First-principles data

| Crystal | Case | Theory | Remark | Activation barrier [eV] | Reverse barrier (from the adsorbed products) [eV] |
|---|---|---|---|---|---|
| SiO2(101) surface (α-cristobalite) bearing 4.9 OH/nm² as single silanols | reaction O-Sb(OEt)2* → O-Sb(OH)(OEt)* + CH2=CH2 (alkene elimination; following O-H* + Sb(OEt)3 → O-Sb(OEt)2* + EtOH; the grafted Sb is bonded to one O of the surface), 1.63 nm² cell | r2SCAN+rVV10 | not checked against measurements | 2.17 | 1.27 |